DFT results

HSE06 ΔSCF gives an O atom (bonded to 2 Ga at 1.81 to 1.82 Å with an angle of 112°; 1.8 Å from the defect's centre; 3.9 Å into the amorphous InGaZnO4 from the interface) at a Ga vacancy with added H (charge +1; spin moment 1 μB; 2.8 Å into the amorphous InGaZnO4 from the interface) in a stack of amorphous SiO2 on amorphous InGaZnO4 (remark: atoms' shifts narrowly missed their lab check; one small model of the interface; the mean of any spin-split line; includes a wider rearrangement of the stack) an O 1s core-level shift relative to the same atom in the defect-free structure of -1.15 eV.

r²SCAN ΔSCF predicts that an O atom (neighbours Ga at 1.87 Å (which has 3 O), Ga at 1.90 Å (5 O), Ga at 1.96 Å (5 O); 3.82 Å from the defect) at an O vacancy holding one H (charge -1; as H on metal; the missing O was bonded to 1 In and 2 Ga; nearest metals Ga at 2.0 Å, In at 2.1 Å, Ga at 2.2 Å, Ga at 2.6 Å and Ga at 3.4 Å) in amorphous In-Ga-Zn oxide (In:Ga:Zn = 2:3:1) (remark: not checked against measurements; a learned potential made the glass; it may ionize in a larger cell; metals trap two of the electrons, and in HSE06 such forms are almost never as stable as charge +1; without the cell's charged background, about 0.2 eV higher per unit of positive charge) has an oxygen 1s core-level binding energy minus its mean value in the film without defects of -0.56 eV.

HSE06 ΔSCF predicts that an O atom (bonded to 2 Si at 1.65 to 1.71 Å with an angle of 142°; 2.9 Å from the defect's centre; 1.2 Å into the amorphous SiO2 from the Si/SiO2 interface at the channel's upper face) at a Si dangling bond (backed by three Si) (charge 0; spin moment 1 μB; 1.1 Å into the Si from the Si/SiO2 interface at the channel's upper face) in a stack of HfO2/nitrided SiO2 bilayer on a (001)-oriented silicon substrate (remark: atoms' shifts narrowly missed their lab check; one small model of the interface; the mean of any spin-split line) has an O 1s core-level shift relative to the same atom in the defect-free structure of -0.06 eV.

r²SCAN ΔSCF gives an O atom (bonded to 2 Ti at 1.73 to 2.19 Å and 1 Hf at 2.10 Å; 3.0 Å from the defect's centre; 2.1 Å into the monoclinic HfO2(010) from the electrode's outer plane) at Al on Hf's site (3.4 Å into the monoclinic HfO2(010) from the electrode's outer plane) in a stack of TiN(001)/m-HfO2(010)/TiN(001) (+7.5 O/nm²) (remark: atoms' shifts narrowly missed their lab check; one small model of the interface; the shift's zero is unsure by a few tenths of an eV) an O 1s binding energy shift referenced to the average in defect-free monoclinic HfO2(010) at 3–5.5 Å from the metal of -0.85 eV.

LAK ΔSCF on r²SCAN geometries gives an O atom (neighbours Ga at 1.85 Å (which has 4 O), Zn at 2.00 Å (4 O), Zn at 2.03 Å (3 O), In at 2.32 Å (5 O); 2.37 Å from the defect) at an O vacancy holding one H (charge -1; as H on metal; the missing O was bonded to 2 Ga and 2 Zn; nearest metals Ga at 1.8 Å, Ga at 2.2 Å, Zn at 2.4 Å, Zn at 2.6 Å and Zn at 2.9 Å) in non-crystalline In–Ga–Zn oxide with [In]:[Ga]:[Zn] = 1:3:6 (remark: not checked against measurements; a learned potential made the glass; metals trap two of the electrons, and in HSE06 such forms are almost never as stable as charge +1; without the cell's charged background, about 0.2 eV higher per unit of positive charge) an oxygen 1s core-level binding energy minus its mean value in the film without defects of -0.07 eV.

HSE06 ΔSCF on r²SCAN geometries predicts that a F interstitial paired with Ge substituting for Zr (F_{i}–Ge_{Zr}) in baddeleyite (zirconia) (charge -3, atom: O with 1 Ge at 1.94 Å, 2 Zr at 2.07 to 2.12 Å and 1 F at 2.47 Å, 1.9 Å from the defect) (remark: such values missed their lab check) has an O 1s core-level shift relative to the same site in the perfect crystal of -0.72 eV and an O 1s BE shift referenced to the mean over O sites in the pristine host of -0.97 eV.

r²SCAN ΔSCF predicts that an O atom (neighbours In at 2.13 Å (which has 5 O), In at 2.21 Å (5 O), In at 2.23 Å (6 O), In at 2.27 Å (6 O); 2.52 Å from the defect) at interstitial H (charge -1; as H on metal; nearest metals Zn at 1.5 Å, In at 2.0 Å, In at 3.3 Å, Zn at 3.6 Å and In at 3.7 Å) in non-crystalline In–Ga–Zn oxide with [In]:[Ga]:[Zn] = 1:1:2 (remark: not checked against measurements; a learned potential made the glass; usually not the lowest form at this charge; includes a lasting rearrangement of the glass; without the cell's charged background, about 0.2 eV higher per unit of positive charge) has an oxygen 1s core-level binding energy minus its mean value in the film without defects of -0.80 eV.

HSE06 ΔSCF gives an O atom (bonded to 3 Al at 1.78 to 2.01 Å and 1 Hf at 2.66 Å; 2.4 Å from the defect's centre; 1.5 Å into the amorphous Al2O3 from the interface) at an O vacancy (charge 0; 0.3 Å into the amorphous Al2O3 from the interface) in a stack of amorphous Al2O3 with an amorphous HfO2 overlayer (remark: atoms' shifts narrowly missed their lab check; one small model of the interface; the band offset between the layers probably has the wrong sign) an O 1s chemical shift from the average binding energy in the bulk-like region of the amorphous HfO2 in the absence of the defect of 1.04 eV.

HSE06 ΔSCF on r²SCAN geometries gives an O atom (of a hydroxyl; neighbours Zn at 2.12 Å (which has 4 O), In at 2.22 Å (6 O), In at 2.38 Å (4 O); H at 0.975 Å; 0.98 Å from the defect) at interstitial H (charge -1; as a hydroxyl; nearest metals Zn at 2.7 Å, Ga at 2.7 Å, Zn at 2.7 Å, In at 2.8 Å and In at 3.0 Å) in amorphous In-Ga-Zn oxide (In:Ga:Zn = 4:2:3) (remark: a learned potential made the glass; metals trap two of the electrons, and in HSE06 such forms are almost never as stable as charge +1; includes a lasting rearrangement of the glass; without the cell's charged background, about 0.2 eV higher per unit of positive charge) an oxygen 1s core-level binding energy minus its mean value in the film without defects of 0.73 eV.

PBEsol ΔSCF on HSE06 geometries gives an O atom (bonded to 2 Si at 1.60 to 1.61 Å with an angle of 131°; 4.4 Å from the defect's centre; 2.0 Å into the amorphous SiO2 from the interface) at an O vacancy (charge +2; 0.7 Å into the amorphous SiO2 from the interface) in a stack of amorphous SiO2 with an orthorhombic Hf0.5Zr0.5O2(100) overlayer (remark: atoms' shifts narrowly missed their lab check; one small model of the interface; the alloy is an ordered stand-in; atoms move off their sites; not converged with the cell's size) an O 1s core-level shift relative to the same atom in the defect-free structure of 0.79 eV and an O 1s core-level shift in the initial-state approximation, with respect to the same atom in the absence of the defect of -0.10 eV.

HSE06 ΔSCF on r²SCAN+rVV10 geometries predicts that an O atom (bonded to C) of intact adsorbed CO on clean Si(100)-p(2×2) surface with asymmetric dimers (adsorbate coverage of 0.85 per nm²) (remark: not checked against measurements; less sure, as electrons probably drifted into a level that the hole pulls down) has an O 1s XPS chemical shift referenced to the O atom bonded to C in the free CO molecule of -3.85 eV.

HSE06 ΔSCF on r²SCAN geometries gives a native O interstitial paired with W substituting for In (O_{i}–W_{In}) in monoclinic IGZO in P2/m, no. 10 (Ga and Zn ordered in rows, charge +3, on the In site with 6 O at 2.17 to 2.23 Å and the O site with 1 Ga at 1.94 Å and 3 In at 2.21 to 2.23 Å, atom: O with 1 O at 1.44 Å and 1 W at 2.01 Å, part of the defect) (remark: such values missed their lab check) an O 1s BE shift referenced to the mean over O sites in the pristine host of 2.96 eV.

r²SCAN ΔSCF on r²SCAN+rVV10 geometries predicts that an O atom (bonded to 3 Ru of the surface; one of 3 alike) of reacted O3 (split into 3 × O (on Ru)) on clean Ru(0001) surface (adsorbate coverage of 0.99 per nm²) (remark: not checked against measurements; other products may be lower) has a ΔEB(O 1s) vs. O bonded to O in O3(g), Φ of the adsorbate-free surface added of -6.56 eV, an initial-state contribution to the O 1s core-level shift relative to O bonded to O in gas-phase O3 (work function of the adsorbate-free surface added) of -1.43 eV and a final-state contribution to the O 1s core-level shift relative to O bonded to O in gas-phase O3 after adding the work function of the adsorbate-free surface of -5.13 eV.

HSE06 ΔSCF gives an O atom (bonded to 3 Hf at 1.92 to 2.13 Å; 3.9 Å from the defect's centre; 3.2 Å into the amorphous HfO2 from the interface) at an O vacancy (charge +2; 5.5 Å into the amorphous HfO2 from the interface) in a stack of amorphous SiO2 with an amorphous HfO2 overlayer (remark: atoms' shifts narrowly missed their lab check; one small model of the interface) an O 1s core-level shift relative to the same atom in the defect-free structure of 0.69 eV.

PBEsol ΔSCF on r²SCAN+rVV10 geometries gives an O atom (bonded to H and C) of intact adsorbed acetic acid on adsorbate-free (100) surface of Si0.5Ge0.5 with p(2×2)-ordered tilted dimers (adsorbate coverage of 0.82 per nm²) (remark: not checked against measurements; one random arrangement of the alloy; less sure, as electrons probably drifted into a level that the hole pulls down) an O 1s BE shift (ref. O bound to H and C in AcOH gas) of -1.29 eV.

PBEsol ΔSCF on r²SCAN+rVV10 geometries predicts that an O atom (bonded to H and C, and to Si of the surface) of intact adsorbed MeOH on SiO2 (amorphous, dried, strained and exposed Si, free OH: 1.4/nm²) (adsorbate coverage of 0.69 per nm²) (remark: not checked against measurements; one small patch, and a learned potential made the glass; the surface is metastable, as it has a lower form) has an O 1s CLS (ref. O bonded to H and C in MeOH gas) of 2.32 eV.

HSE06 ΔSCF on r²SCAN geometries gives an O atom (neighbours Ga at 1.82 Å (which has 4 O), In at 2.13 Å (5 O), In at 2.17 Å (6 O); 2.49 Å from the defect) at interstitial H (charge -1; as H on metal; nearest metals Ga at 1.7 Å, In at 1.9 Å, Zn at 2.2 Å, Ga at 3.0 Å and In at 3.4 Å) in amorphous In-Ga-Zn oxide (In:Ga:Zn = 3:1:2) (remark: not checked against measurements; a learned potential made the glass; the structure isn't a minimum in HSE06; usually not the lowest form at this charge; without the cell's charged background, about 0.2 eV higher per unit of positive charge) an oxygen 1s core-level binding energy minus its mean value in the film without defects of -0.55 eV.

HSE06 ΔSCF on r²SCAN geometries predicts that P substituting for Si paired with O substituting for N (P_{Si}–O_{N}) in beta-silicon nitride in P6_3/m, no. 176 (charge 0, on the N site with 3 Si at 1.73 Å, atom: O with 2 Si at 1.64 Å, part of the defect) (remark: such values missed their lab check) has an O 1s XPS chemical shift vs. O on the N site (q = +1) of -2.54 eV.

HSE06 ΔSCF on r²SCAN geometries predicts that an O atom (neighbours Ga at 1.83 Å (which has 4 O), Ga at 1.89 Å (4 O), Zn at 1.92 Å (4 O); 2.41 Å from the defect) at an O vacancy (charge 0; the missing O was bonded to 3 Ga; nearest metals Ga at 1.5 Å, Ga at 1.7 Å, Ga at 2.6 Å, Ga at 3.4 Å and Zn at 3.4 Å) in non-crystalline In–Ga–Zn oxide with [In]:[Ga]:[Zn] = 1:2:1 (remark: not checked against measurements; a learned potential made the glass) has an oxygen 1s core-level binding energy minus its mean value in the film without defects of 0.39 eV.

HSE06 ΔSCF on r²SCAN geometries gives C on Al's site next to interstitial H in α-Al2O3 in R-3c (charge 0, atom: O with 1 C at 1.45 Å and 3 Al at 1.92 to 2.23 Å, 1.4 Å from the defect) (remark: such values missed their lab check) an O 1s core-level shift (CLS) referenced to the ideal bulk crystal of 1.35 eV.

HSE06 ΔSCF on r²SCAN geometries gives an O atom (of a hydroxyl; neighbours Zn at 2.04 Å (which has 5 O), In at 2.13 Å (6 O), In at 2.47 Å (4 O); H at 0.985 Å; 0.98 Å from the defect) at interstitial H (charge -1; as a hydroxyl; nearest metals Zn at 2.4 Å, In at 2.5 Å, In at 2.6 Å, In at 2.9 Å and In at 3.1 Å) in amorphous In-Ga-Zn oxide (In:Ga:Zn = 5:1:3) (remark: a learned potential made the glass; it may ionize in a larger cell; metals trap two of the electrons, and in HSE06 such forms are almost never as stable as charge +1; includes a lasting rearrangement of the glass; without the cell's charged background, about 0.2 eV higher per unit of positive charge) an oxygen 1s core-level binding energy minus its mean value in the film without defects of 1.14 eV.

HSE06 ΔSCF on r²SCAN geometries gives O substituting for N paired with F substituting for N (O_{N}–F_{N}) in wurtzite gallium nitride in P6_3mc, no. 186 (charge +1, atom: O with 4 Ga at 1.95 to 2.11 Å, part of the defect) (remark: such values missed their lab check) an O 1s XPS chemical shift vs. O on the N site (q = +1) of -0.54 eV.

r²SCAN ΔSCF on r²SCAN+rVV10 geometries gives an O atom (bonded to C; one of 3 alike) of intact adsorbed Mo(CO)6 on bare Co(0001) (coverage 1.19 per nm²) (remark: not checked against measurements; at best metastable, as a reacted form is lower; a charge-transfer final state, so the main line may lie higher) an O 1s XPS chemical shift (work function of the adsorbate-free surface added) from O bound to C in gas-phase molybdenum hexacarbonyl of -2.31 eV and a final-state (screening) part of the O 1s shift (relative to O bonded to C in gaseous hexacarbonylmolybdenum, after adding the adsorbate-free surface's work function) of -2.25 eV.

r²SCAN ΔSCF predicts that a Zn monovacancy paired with Si substituting for Zn (V_{Zn}–Si_{Zn}) in B4 zinc oxide (charge 0, atom: O with 3 Zn at 1.88 to 1.89 Å, 2.1 Å from the defect) (remark: such values missed their lab check) has an O 1s core-level shift (CLS) referenced to the ideal bulk crystal of -1.25 eV, an initial-state term of ΔEB(O 1s) (defective minus perfect crystal) of -1.29 eV and a ΔEB(O 1s) due to final-state effects (vs. the pristine host) of 0.04 eV.